Simulation summary

Crystal, Symmetry, Case, Theory, Remark, Result
tetragonal CaLa2Zn3, P4/mmm, "substitutional Ag on the Zn site (next to 4 Ca and 4 La), 1 out of 12", DFT-r2SCAN, -, D(E) averaged from about 0.4 eV below to about 0.4 eV above E_F 0.762 states/eV per atom
Y8SbAs3Te4, R-3m, "neutral Sb-on-Y antisite (next to 3 As and 3 Te), 32-atom cell", DFT-PBEsol, -, D(E) averaged from about 0.4 eV below to about 0.4 eV above E_F 0.357 states/eV per atom
Pd13Cu3, Amm2, "Ni substituting for Pd (site 3 of 7), 1 in 26", DFT-PBEsol, -, D(E) averaged from about 0.4 eV below to about 0.4 eV above E_F 1.411 states/eV per atom; spin polarisation near the Fermi level -8.30 %; total spin moment m_s of the cell 2.993 Bohr magnetons; maximum local spin moment 0.847 Bohr magnetons
triclinic YZrSe3, P-1, "neutral Zr vacancy, 30 atoms per supercell", vdW-DF-C09, -, D(E) averaged from about 0.4 eV below to about 0.4 eV above E_F 0.288 states/eV per atom
anti-Th3P4-type Y4Sb3, -, "substitutional Bi on the Sb site, 1 out of 12", DFT-HSE06, -, D(E) averaged from about 0.4 eV below to about 0.4 eV above E_F 0.795 states/eV per atom
La3InGa, Fmmm, -, OFR2, -, D(E) averaged from about 0.4 eV below to about 0.4 eV above E_F 0.919 states/eV per atom
tetragonal HfZrGe2As2, P4mm, "neutral Zr antisite on the Hf site, 24 atoms per supercell", DFT-r2SCAN, -, D(E) averaged from about 0.4 eV below to about 0.4 eV above E_F 0.307 states/eV per atom
trigonal Cu3Al, P3m1, "substitutional Ga on the Al site (site 1 of 2), doped with 12.5% gallium", HSE12s, "doubtful: the k-mesh, or the interpolation on it, may be too coarse", D(E) averaged from about 0.4 eV below to about 0.4 eV above E_F 0.222 states/eV per atom
monoclinic Y2HfZrN4, P2/m, "neutral Hf vacancy, 64 atoms per supercell", DFT-HSE06, doubtful, D(E) averaged from about 0.4 eV below to about 0.4 eV above E_F 0.137 states/eV per atom
1T-niobium(IV) telluride, P-3m1, "substitutional Bi on the Nb site, doped with 11.1% bismuth", rMS-RPBEl, "doubtful: the cells may differ in a second way, such as a distortion that only some of them made, so their differences needn't come from the stated change", D(E) averaged from about 0.4 eV below to about 0.4 eV above E_F 0.497 states/eV per atom
tetragonal Ba2Au4Zn3Ga, P-4m2, "neutral Zn vacancy (4-fold site), 30 atoms per supercell", r2SCAN+SOC, -, D(E) averaged from about 0.4 eV below to about 0.4 eV above E_F 0.462 states/eV per atom
rhombohedral TiTaC, R3m, -, r2SCAN+SOC, -, D(E) averaged from about 0.4 eV below to about 0.4 eV above E_F 0.600 states/eV per atom
monoclinic Ti3TaAl4, C2/m, "substitutional Zn on the Al site (site 1 of 2), 1 out of 16", DFT-HSE06, -, D(E) averaged from about 0.4 eV below to about 0.4 eV above E_F 0.513 states/eV per atom
In3GaP2Sb2, R3m, "neutral In-on-Ga antisite, 32-atom cell", DFT-HSE06, -, D(E) averaged from about 0.4 eV below to about 0.4 eV above E_F 0.025 states/eV per atom
hexagonal Zr5Ga4, P63/mcm, "substitutional Pb on the Ga site (8-fold site), 1 out of 16", TM, -, D(E) averaged from about 0.4 eV below to about 0.4 eV above E_F 0.927 states/eV per atom
trigonal LaAuZnAs2, P3m1, -, MS-B86bl, -, D(E) averaged from about 0.4 eV below to about 0.4 eV above E_F 0.108 states/eV per atom
monoclinic Sr3Mg2In9, C2/m, "substitutional Si on the In site (8-fold site), 1 out of 18", DFT-PBEsol, -, D(E) averaged from about 0.4 eV below to about 0.4 eV above E_F 0.396 states/eV per atom
trigonal VMo2CrN4, P3m1, "substitutional Ta on the vanadium site, 1 out of 4", vdW-DF2, -, D(E) averaged from about 0.4 eV below to about 0.4 eV above E_F 0.430 states/eV per atom; total spin moment m_s of the cell 0.003 Bohr magnetons; maximum local spin moment 0.001 Bohr magnetons
trigonal CuPdAu7, P312, -, DFT-r2SCAN, -, D(E) averaged from about 0.4 eV below to about 0.4 eV above E_F 0.298 states/eV per atom; mixing energy relative to Pd2Au7 and Cu2Au7 in the P-31m structure -6.002 meV per atom
La2Ir3PtSn4, P-4m2, "neutral Pt interstitial, 30-atom cell", DFT-PBEsol, -, D(E) averaged from about 0.4 eV below to about 0.4 eV above E_F 0.618 states/eV per atom
Pd4Ag3Te, I4/mmm, "neutral Pd vacancy, 32-atom cell", HSE12, -, D(E) averaged from about 0.4 eV below to about 0.4 eV above E_F 0.306 states/eV per atom
VCrPt6, P4/mmm, "Al substituting for Pt (next to 8 Pt and 4 V), 1 in 24", DFT-PBEsol, -, D(E) averaged from about 0.4 eV below to about 0.4 eV above E_F 0.874 states/eV per atom; spin polarisation near the Fermi level 63.19 %; total spin moment m_s of the cell 16.92 Bohr magnetons; maximum local spin moment 3.064 Bohr magnetons
SrGa6, P4/mmm, -, rMS-RPBEl, -, D(E) averaged from about 0.4 eV below to about 0.4 eV above E_F 0.291 states/eV per atom
Zr2TiCN2, P3m1, "Mo substituting for Zr (next to 3 C and 3 N), 25% Mo", DFT-r2SCAN, -, D(E) averaged from about 0.4 eV below to about 0.4 eV above E_F 0.365 states/eV per atom